Relaxed structures from a DFT study of interstitial O near the interface of amorphous HfO2 on amorphous In2O3

They can include metastable forms and reference structures, such as a clean host or a free molecule. Learned potentials proposed many of the starting structures, and made any amorphous part.

A periodic cell (Hf40In52O159, charge -2), relaxed in HSE06:
251
Lattice="11 0 0 0 11 0 0 0 26.2338" pbc="T T T"
O 10.897 9.517 0.026
Hf 7.709 8.173 0.23
O 5.878 9.504 0.181
Hf 5.472 5.603 0.317
O 9.526 7.202 0.3
O 0.01 4.566 0.365
O 1.055 0.878 0.574
O 3.825 6.586 0.625
In 9.852 0.256 0.667
O 7.75 0.853 0.74
In 1.765 5.743 0.717
O 2.718 3.72 0.988
O 2.823 9.736 1.114
In 5.736 0.39 1.365
In 0.756 2.931 1.403
O 3.796 1.346 1.599
O 6.421 7.249 1.637
In 4.387 8.417 1.584
O 8.645 9.349 1.692
O 9.876 2.013 1.928
In 10.698 8.366 1.938
In 7.927 2.956 2.046
O 5.615 4.65 2.065
O 1.484 7.311 2.145
In 2.12 0.199 2.454
O 6.144 2.017 2.649
In 4.218 3.153 2.672
O 0.995 4.792 2.839
O 8.312 4.884 2.807
O 5.498 10.014 2.968
O 0.232 10.185 3.034
O 1.335 2.004 3.265
In 7.417 9.284 3.33
In 6.58 5.986 3.416
O 4.226 7.591 3.528
In 10.153 5.368 3.592
In 2.365 6.557 3.848
O 10.081 7.465 3.772
In 10.252 1.619 3.972
O 3.49 4.639 4.101
O 8.245 2.288 4.161
O 7.236 7.642 4.457
O 2.636 10.663 4.505
In 6.318 1.15 4.632
O 4.317 2.206 4.613
In 1.646 3.66 4.605
O 10.522 3.555 4.819
O 7.879 10.655 4.775
In 4.204 9.167 4.946
In 0.786 9.688 5.025
O 6.425 5.124 5.371
O 2.226 8.15 5.354
O 10.646 0.53 5.649
O 9.233 5.533 5.632
O 1.351 5.644 5.557
In 8.244 3.708 5.696
In 8.988 7.548 5.652
In 4.758 3.896 5.811
O 5.076 10.884 5.922
In 3.239 0.975 6.145
O 6.623 2.538 6.256
O 1.784 2.543 6.365
O 10.33 8.987 6.408
In 8.918 10.607 6.577
O 4.665 8.205 6.778
In 10.84 4.92 6.895
In 2.646 6.835 7.024
O 4.212 5.442 7.119
In 6.012 6.535 7.119
O 7.63 7.988 7.182
O 4.185 2.542 7.422
O 9.681 3.165 7.429
In 0.334 1.57 7.512
O 1.863 10.904 7.6
O 7.359 10.931 7.885
In 5.995 1.581 7.979
O 1.608 5.013 8.133
O 10.075 6.415 8.179
In 5.8 9.454 8.198
O 10.05 0.14 8.331
O 7.361 5.234 8.496
O 1.636 7.761 8.545
In 0.335 9.362 8.514
In 2.889 3.527 8.694
O 4.675 0.194 8.834
In 8.277 7.176 9.047
O 5.938 7.54 9.117
O 1.441 2.091 9.342
In 8.779 3.541 9.355
O 6.869 2.607 9.493
In 0.624 6.129 9.573
O 9.578 8.858 9.615
In 2.651 0.195 9.677
In 8.596 10.804 9.954
O 4.164 4.244 10.07
O 10.506 4.386 10.091
In 6.143 4.58 10.08
O 6.708 9.909 10.277
O 1.122 9.992 10.446
O 9.352 1.74 10.671
O 3.934 9.632 10.839
In 5.269 0.269 11.032
In 0.324 2.756 11.104
O 8.1 7.195 11.116
In 5.345 7.963 11.096
O 3.527 1.387 11.232
O 7.858 4.216 11.345
O 3.395 7.051 11.255
O 0.553 7.036 11.399
O 1.804 4.288 11.702
O 5.775 5.906 11.705
In 9.805 8.22 11.691
In 2.176 8.624 11.655
In 3.723 5.181 11.935
O 8.946 10.149 12.072
O 6.697 0.874 12.368
In 8.133 2.439 12.364
In 7.71 5.862 12.67
O 0.904 1.469 12.752
In 0.291 5.376 12.803
O 10.252 3.599 12.903
In 2.949 2.267 13.037
O 5.804 8.656 13.116
O 4.483 3.619 13.162
O 0.164 9.002 13.246
In 10.466 10.945 13.245
O 9.584 6.728 13.342
In 7.26 10.109 13.394
O 3.024 8.921 13.568
O 9.199 1.482 13.964
O 7.143 3.337 14.098
O 4.076 5.996 14.222
O 1.637 3.766 14.32
O 3.611 0.938 14.556
Hf 0.087 2.572 14.603
O 6.886 5.901 14.572
O 0.864 6.32 14.594
Hf 4.473 8.022 14.688
Hf 5.437 4.288 14.798
In 2.182 10.35 14.773
Hf 10.474 7.839 14.928
O 8.752 9.158 14.853
O 0.46 0.47 15.123
O 6.906 0.305 15.176
Hf 2.459 5.425 15.502
Hf 7.923 2.196 15.593
O 9.65 3.593 15.639
O 1.088 8.758 15.735
O 6.104 8.312 15.818
O 3.634 3.818 15.968
O 3.806 9.717 16.054
Hf 4.89 0.579 16.156
O 5.906 2.574 16.26
O 9.316 6.495 16.254
O 3.285 7.16 16.291
Hf 7.207 6.828 16.401
O 9.13 0.9 16.598
O 0.878 2.386 16.621
Hf 8.152 10.116 16.586
O 5.739 5.364 16.681
O 10.14 9.695 17.186
Hf 9.404 4.701 17.275
Hf 0.07 0.67 17.419
O 1.734 5.027 17.353
Hf 2.262 8.517 17.351
O 8.016 3.236 17.467
O 6.205 10.633 17.451
O 3.682 1.153 17.617
Hf 2.559 3.072 17.628
O 7.923 8.366 17.735
O 1.62 10.41 17.855
Hf 6.229 3.992 17.983
O 7.668 5.617 18.232
O 0.665 7.474 18.158
O 4.4 3.423 18.561
O 10.61 4.421 18.787
Hf 9.979 8.596 18.869
O 8.373 10.423 18.876
O 1.514 1.627 18.982
O 10.096 1.508 19.065
Hf 6.53 9.66 19.132
O 3.2 8.996 19.192
Hf 2.934 0.121 19.369
Hf 1.208 5.795 19.356
O 5.85 7.804 19.39
O 2.127 3.863 19.619
O 3.143 6.233 19.593
O 9.043 7.172 19.935
O 4.966 10.723 19.919
Hf 0.252 2.893 20.124
O 6.143 4.455 20.075
Hf 7.155 6.376 20.22
O 10.492 9.889 20.289
Hf 8.931 0.587 20.45
Hf 4.095 3.641 20.519
Hf 4.021 7.635 20.524
O 7.209 1.786 20.631
O 0.485 7.421 20.646
O 3.674 1.682 20.804
O 7.15 10.215 21.095
O 0.301 4.9 21.171
O 1.952 10.704 21.22
O 9.606 2.456 21.348
O 8.432 5.112 21.316
O 5.484 6.636 21.537
Hf 5.634 0.755 21.556
Hf 0.86 9.069 21.768
Hf 7.443 3.475 21.855
Hf 9.902 6.519 21.854
O 1.11 2.451 21.99
O 3.212 4.699 21.971
O 7.812 7.563 22.025
O 2.781 8.023 22.063
O 5.38 2.843 22.153
O 9.318 0.099 22.394
O 10.017 8.5 22.663
O 4.267 10.92 22.742
Hf 2.5 1.055 22.813
Hf 8.04 9.536 22.892
Hf 1.332 4.438 23.002
O 6.465 4.77 23.215
O 0.659 6.443 23.197
Hf 10.254 1.754 23.284
Hf 6.496 6.791 23.404
O 6.791 0.294 23.539
O 8.228 2.736 23.509
Hf 4.437 4.395 23.625
O 6.154 8.817 23.623
O 0.843 0.562 23.799
O 3.015 2.81 23.817
O 9.233 6.254 23.931
O 1.152 8.999 23.858
O 10.77 3.627 23.98
O 4.588 6.426 24.057
Hf 2.614 7.29 24.05
O 2.526 5.215 24.458
Hf 5.042 10.289 24.562
Hf 10.469 7.86 24.723
O 8.579 8.995 24.804
O 3.158 0.451 24.884
O 3.507 8.934 24.895
O 9.408 1.098 25.031
Hf 7.475 1.732 25.114
In 9.427 4.694 25.305
O 6.895 6.565 25.447
O 4.963 3.937 25.533
O 5.5 1.161 25.581
O 1.26 7.305 25.627
Hf 1.804 10.109 25.57
In 3.56 2.273 25.883
O 7.912 3.529 26.162

A periodic cell (Hf80In104O317, charge +2), relaxed in HSE06:
501
Lattice="11 11 0 -11 11 0 0 0 26.2338" pbc="T T T"
O -0.122 9.508 0.037
O -0.121 20.504 0.037
Hf -3.288 8.126 0.248
Hf 5.529 5.544 0.332
O -1.489 7.178 0.308
Hf 7.722 8.126 0.25
O -5.218 9.466 0.306
O 5.787 9.475 0.293
O -1.481 18.175 0.307
Hf -5.434 5.519 0.352
O -0.014 15.55 0.43
O -0.035 4.55 0.463
O 3.826 6.478 0.538
O 3.865 17.462 0.53
In 1.756 5.695 0.639
In -1.173 11.241 0.618
In 9.813 11.228 0.64
O -9.953 11.862 0.576
O 1.057 11.866 0.559
In 1.786 16.683 0.621
O -3.263 11.849 0.736
O 7.734 11.85 0.737
O 2.7 3.688 1.002
O 2.721 14.681 0.991
O -8.259 9.736 1.109
O 2.735 9.736 1.101
In 0.762 2.881 1.399
In -6.794 8.318 1.375
In 4.219 8.336 1.359
In -5.273 11.365 1.397
In 5.733 11.364 1.397
In 0.774 13.893 1.4
O -4.48 7.135 1.636
O 6.487 7.154 1.624
O -7.212 12.31 1.611
O 3.795 12.302 1.61
O -2.348 9.338 1.708
O 8.654 9.341 1.702
O -1.097 1.961 1.91
In -0.287 8.368 1.926
O -1.081 12.958 1.895
In -0.251 19.347 1.912
In -3.039 13.844 2.02
In 7.958 13.885 2.048
O 1.485 7.294 2.079
O -5.435 15.642 2.101
O 5.589 15.628 2.128
O 1.54 18.271 2.076
In -8.881 11.187 2.461
In 2.118 11.181 2.452
O -4.877 13.049 2.623
O 6.135 13.043 2.622
In -6.795 14.11 2.697
In 4.213 14.095 2.7
O 1.057 4.836 2.935
O 1.056 15.788 2.896
O -2.695 4.74 3.037
O -2.685 15.709 2.957
O 0.216 10.204 3.116
O 0.236 21.181 3.097
O 1.367 1.992 3.296
O 4.167 7.636 3.346
O -5.346 10.248 3.262
O 5.646 10.243 3.259
O 1.377 12.977 3.281
In -4.424 5.936 3.441
O -6.782 7.614 3.364
In -3.53 9.231 3.359
In 7.471 9.239 3.357
In -4.38 16.913 3.395
In -0.818 5.355 3.626
In -0.815 16.315 3.577
O -0.905 18.416 3.718
In 2.354 6.505 3.78
O -0.903 7.462 3.784
In 2.373 17.487 3.798
In -0.706 1.474 3.935
In -0.689 12.433 3.915
O -2.724 13.008 4.088
O 8.272 13.062 4.112
O 3.511 4.558 4.192
O 3.515 15.543 4.177
O 7.231 7.569 4.439
O -3.78 7.586 4.472
O -8.306 10.61 4.511
O 2.679 10.599 4.511
In -4.643 11.991 4.549
In 6.374 12.016 4.553
O -6.639 13.057 4.638
O 4.389 13.054 4.649
In 1.599 14.633 4.649
O -0.539 3.464 4.748
In 1.599 3.644 4.666
O -0.539 14.426 4.739
In -6.764 9.101 4.849
In 4.232 9.114 4.816
O 7.91 10.485 4.938
O -3.097 10.447 4.968
In 0.819 9.639 5.083
In 0.837 20.633 5.06
O 2.241 8.067 5.337
O 2.264 19.073 5.306
O -4.547 5.054 5.42
O -4.534 16.025 5.364
In -2.647 3.628 5.539
In -2.641 14.572 5.514
O 1.339 5.596 5.641
In -2.002 7.551 5.623
O 1.316 16.601 5.584
In -1.968 18.519 5.577
O -0.287 0.502 5.697
O -1.697 5.527 5.745
O -0.302 11.486 5.704
O -1.73 16.488 5.651
In -6.157 14.759 5.79
In 4.821 14.779 5.805
O 5.091 10.722 6.141
In -7.775 11.931 6.12
In 3.221 11.921 6.114
O -5.889 10.757 6.151
O -4.284 13.424 6.189
O 6.72 13.446 6.209
O 1.829 13.544 6.406
O -0.602 19.907 6.448
O 1.83 2.632 6.484
O -0.591 8.921 6.538
O 4.684 7.93 6.558
O -6.318 7.977 6.613
In 9.012 10.539 6.654
In -2.014 10.58 6.677
In 2.767 6.686 6.915
In 6.123 6.387 7.035
In -0.21 15.967 7.009
In 2.641 17.738 6.996
In -0.171 5.015 7.09
In -4.941 6.392 7.131
O 7.682 7.879 7.118
O 4.292 5.231 7.243
O -3.327 7.857 7.191
O 4.219 16.261 7.235
O -1.306 3.169 7.438
O -6.767 13.395 7.431
O 4.229 13.395 7.433
O -1.343 14.144 7.427
In 0.338 1.585 7.524
In 0.333 12.613 7.525
O -9.092 10.935 7.558
O 1.864 10.888 7.576
In 5.733 9.387 7.807
In -4.987 12.381 7.807
In 6.025 12.401 7.821
In -5.276 9.373 7.873
O 7.424 10.792 8.029
O -3.602 10.775 8.081
O 1.687 5.193 8.223
O 1.581 15.999 8.153
O -0.878 17.445 8.329
O -0.711 6.586 8.424
O 10.15 11.085 8.392
O -0.917 11.17 8.399
In 2.941 3.592 8.514
O -3.646 5.189 8.612
In 0.286 9.351 8.587
In 2.985 14.609 8.556
O -3.693 16.182 8.581
O 1.693 18.672 8.564
In 0.375 20.237 8.578
O 2.036 7.872 8.67
O -6.287 10.989 8.943
O 4.729 11.01 8.927
O 6.026 7.708 9.006
In -2.685 18.179 9.034
In -2.668 7.185 9.083
O -5.032 7.685 9.082
In -2.304 3.464 9.337
O 3.172 8.508 9.252
O 1.525 13.16 9.349
In -2.318 14.502 9.337
O 1.519 2.152 9.366
In -8.327 11.313 9.547
In 2.672 11.322 9.537
O -4.38 13.44 9.517
O 6.654 13.418 9.543
O -1.459 8.913 9.732
In 0.716 17.024 9.741
O -1.427 19.852 9.704
O -0.502 4.251 9.945
In 0.709 5.931 9.889
In -2.387 10.835 10.045
In 8.665 10.793 9.996
O -0.582 15.338 10.026
In 6.058 15.517 10.143
In -5.018 15.557 10.073
O 4.022 4.093 10.195
O 4.081 15.154 10.186
O -9.606 9.942 10.381
O 1.226 10.08 10.371
O -1.686 1.786 10.63
O 3.388 8.012 10.556
O -1.746 12.828 10.639
O 6.714 10.065 10.726
O -4.363 10.039 10.825
In 5.619 11.85 10.763
In -5.381 11.879 10.752
In 5.801 8.117 11.017
In 0.318 2.762 11.112
In -5.357 7.99 11.125
In 0.373 13.875 11.108
O -3.113 18.303 11.144
O -3.075 7.284 11.157
O 3.551 18.413 11.25
O -3.169 4.248 11.301
O -7.347 12.029 11.27
O 3.649 12.008 11.273
O -3.336 15.299 11.348
O 0.428 18.149 11.448
O 5.498 6.061 11.549
O 0.457 7.221 11.455
O 1.653 15.775 11.516
O 1.665 4.853 11.558
O -5.274 5.898 11.698
In -1.329 19.259 11.823
In 1.969 19.585 11.842
In -1.371 8.273 11.856
In 1.791 8.802 11.879
In 3.652 5.212 12.033
In 3.648 16.399 11.951
O -2.07 10.264 12.138
O 8.972 10.256 12.093
In -2.737 13.626 12.438
In 8.265 13.581 12.439
O 6.691 12.209 12.452
O -4.334 12.265 12.457
In -3.358 5.861 12.722
In -3.436 16.916 12.709
O 1.102 1.698 12.766
O -0.765 3.662 12.839
O 1.109 12.746 12.756
In 3.156 13.129 12.943
O -0.805 14.677 12.861
In 0.209 5.503 13.034
O 5.742 8.724 13.024
In -7.841 13.052 12.97
In 0.197 16.506 12.966
O -5.212 8.656 13.141
In -3.991 10.314 13.135
O 4.426 14.689 13.107
In 7.094 10.29 13.187
O -6.547 14.615 13.155
O 0.146 9.041 13.329
O 0.18 20.008 13.307
O -1.516 6.751 13.396
O 3.07 9.059 13.439
O -1.57 17.765 13.381
O -7.914 9.058 13.532
In 10.185 10.769 13.705
In -0.903 10.761 13.783
O 3.773 6.162 13.99
O -1.749 12.601 14.022
O 9.272 12.585 14.013
O -3.785 14.428 14.235
O 7.192 14.419 14.189
O 3.963 17.072 14.15
O 1.513 4.066 14.259
O 1.484 15.081 14.275
Hf 0.16 13.645 14.543
O -4.485 16.969 14.475
Hf 0.164 2.646 14.553
O -4.293 5.962 14.561
Hf 4.491 8.084 14.63
O -7.306 11.934 14.594
O 3.684 11.961 14.563
Hf -6.514 8.066 14.69
O -2.212 9.281 14.714
O 8.792 9.357 14.655
O 0.739 6.447 14.831
In -8.786 10.411 14.78
In 2.24 10.429 14.774
Hf 5.393 15.283 14.804
O 0.758 17.477 14.764
Hf -5.576 15.191 14.859
O 0.518 0.561 15.136
O -4.097 11.295 15.131
O 6.908 11.319 15.125
O 0.511 11.535 15.121
Hf -0.551 7.966 15.231
Hf -0.577 18.957 15.169
Hf 2.426 5.51 15.517
Hf 2.416 16.497 15.52
O 6.222 8.402 15.599
Hf 7.954 13.173 15.633
O -1.311 3.578 15.665
O 1.212 8.861 15.721
Hf -3.037 13.16 15.655
O -1.31 14.559 15.695
O -4.848 8.385 15.779
O 1.132 19.902 15.754
O 3.587 3.854 15.915
O 3.587 14.843 15.908
O 3.868 9.725 16.003
O -7.188 9.74 16.092
Hf -6.085 11.574 16.227
Hf 4.935 11.61 16.188
O -1.895 17.441 16.193
O -1.812 6.487 16.268
O 3.402 7.188 16.28
O -5.1 13.547 16.283
O 5.901 13.569 16.261
O 3.313 18.203 16.3
Hf -3.885 6.803 16.446
Hf -3.911 17.812 16.415
Hf -2.938 10.01 16.528
Hf 8.05 9.996 16.511
O 0.946 2.471 16.571
O -1.825 11.743 16.569
O 9.174 11.735 16.579
O 0.953 13.425 16.561
O -5.306 5.314 16.7
O -5.275 16.28 16.689
O -0.986 9.233 16.94
O -1.105 20.056 16.935
Hf -1.62 4.703 17.285
Hf -1.638 15.702 17.287
Hf 0.114 0.849 17.425
O 1.789 5.071 17.39
Hf 2.322 8.535 17.36
Hf 0.134 11.792 17.409
O 1.776 16.042 17.38
Hf 2.29 19.568 17.356
O -2.966 3.191 17.483
O -4.742 10.702 17.492
O 6.262 10.728 17.475
O -2.966 14.181 17.513
O -7.372 12.13 17.628
O 3.653 12.129 17.605
Hf 2.591 14.114 17.636
Hf 2.584 3.14 17.66
O 7.531 8.336 17.703
O -3.263 8.337 17.75
O 1.506 10.395 17.9
O -9.62 10.387 17.982
Hf -4.741 14.957 18.049
Hf 6.243 14.958 18.012
O 0.717 7.479 18.102
O 0.729 18.453 18.106
O -3.365 5.584 18.249
O -3.375 16.593 18.261
O -6.587 14.406 18.57
O 4.413 14.393 18.564
O -0.374 4.452 18.763
O -2.502 10.322 18.828
O 8.526 10.268 18.827
O -0.382 15.451 18.759
O 1.498 1.702 18.948
Hf -1 8.593 18.892
O 1.507 12.675 18.939
Hf -0.91 19.602 18.938
O -0.93 1.571 19.039
O -0.909 12.549 19.026
Hf -4.427 9.649 19.147
Hf 6.574 9.655 19.128
O 3.204 9.043 19.181
O -7.824 9.058 19.18
Hf 1.235 16.812 19.339
Hf 1.225 5.828 19.353
O -5.182 7.833 19.405
Hf 2.934 11.144 19.387
Hf -8.089 11.152 19.408
O 5.81 7.858 19.483
O 2.142 3.9 19.644
O 3.147 6.286 19.591
O 2.142 14.884 19.629
O 3.152 17.276 19.597
O -1.981 7.206 19.913
O -6.034 10.707 19.932
O 4.977 10.733 19.911
O -1.986 18.25 19.889
Hf 0.235 2.942 20.146
Hf 0.244 13.931 20.121
O -4.873 15.459 20.102
O 6.125 15.456 20.086
Hf -3.872 6.385 20.23
Hf -3.87 17.405 20.235
O -0.481 9.926 20.287
O -0.472 20.961 20.341
Hf -2.044 11.577 20.428
Hf 8.956 11.562 20.439
Hf -6.986 7.687 20.524
Hf 4.098 14.649 20.531
Hf -6.904 14.652 20.542
O 0.447 7.462 20.593
Hf 4.012 7.674 20.552
O -3.784 12.788 20.609
O 7.223 12.786 20.615
O 0.436 18.491 20.577
O -7.337 12.687 20.802
O 3.662 12.686 20.803
O -3.801 10.227 21.065
O 7.204 10.232 21.061
O 0.281 4.915 21.165
O -9.051 10.738 21.241
O 1.945 10.726 21.221
O 0.292 15.925 21.153
O -2.573 5.121 21.294
O -1.39 13.456 21.331
O -2.566 16.133 21.286
O -1.391 2.448 21.352
O 5.456 6.621 21.542
O -5.537 6.656 21.516
Hf 5.643 11.761 21.541
Hf -5.355 11.758 21.552
Hf -1.109 6.527 21.849
Hf 0.85 9.09 21.769
Hf -3.558 14.489 21.843
Hf 7.44 14.48 21.85
Hf -1.104 17.537 21.846
Hf 0.858 20.1 21.788
O 1.107 2.472 21.997
O 3.204 4.705 21.986
O -3.203 7.563 22.03
O 1.104 13.469 21.982
O 3.205 15.7 21.976
O -3.201 18.562 22.027
O 2.755 8.065 22.072
O -5.62 13.839 22.149
O 5.381 13.836 22.146
O 2.759 19.07 22.055
O -1.676 11.107 22.379
O 9.306 11.116 22.402
O -0.996 8.507 22.657
O 4.271 10.921 22.738
O -0.996 19.51 22.663
O -6.733 10.931 22.751
Hf -8.499 12.08 22.825
Hf 2.504 12.074 22.806
Hf -2.954 9.545 22.903
Hf 8.038 9.549 22.906
Hf 1.326 4.451 23.006
Hf 1.327 15.449 22.991
O 0.682 6.467 23.148
O 0.687 17.477 23.135
O -4.555 4.787 23.192
O -4.54 15.777 23.208
Hf -0.756 1.768 23.291
Hf -0.752 12.768 23.271
Hf -4.557 6.811 23.389
Hf 6.455 6.803 23.397
O -4.214 11.307 23.52
O 6.787 11.305 23.534
O -2.772 13.75 23.499
O 8.224 13.768 23.522
O -4.852 8.84 23.645
O 6.145 8.834 23.638
Hf -6.566 15.4 23.633
Hf 4.428 15.401 23.63
O -10.161 11.578 23.819
O 0.843 11.579 23.807
O -7.979 13.819 23.829
O 3.017 13.817 23.819
O -1.724 6.244 23.933
O 1.129 9.015 23.863
O -1.719 17.244 23.926
O 1.134 20.019 23.868
O -0.218 3.634 24.013
O 4.551 6.433 24.02
Hf 2.593 7.297 24.046
O -0.222 14.635 23.989
O 4.534 17.444 23.975
Hf 2.594 18.299 24.032
O 2.498 5.214 24.486
O 2.494 16.215 24.479
Hf -5.98 10.301 24.558
Hf 5.022 10.304 24.552
Hf -0.547 7.861 24.716
Hf -0.544 18.859 24.716
O -2.431 8.995 24.817
O 8.566 8.99 24.818
O -7.512 8.93 24.937
O 3.489 8.929 24.94
O -7.844 11.461 24.882
O 3.161 11.457 24.866
O -1.619 12.098 25.007
O 9.381 12.111 25.03
Hf -3.543 12.746 25.096
Hf 7.452 12.752 25.111
In -1.568 4.693 25.323
In -1.563 15.688 25.314
O -4.124 6.567 25.414
O -4.112 17.56 25.42
Hf -9.239 10.155 25.545
Hf 1.759 10.159 25.533
O -6.015 14.903 25.53
O 4.993 14.905 25.523
O 1.224 7.279 25.607
O -5.496 12.124 25.594
O 5.5 12.13 25.594
O 1.232 18.281 25.606
In -7.424 13.266 25.891
In 3.577 13.26 25.883
O -3.117 3.566 26.199
O -3.099 14.541 26.17
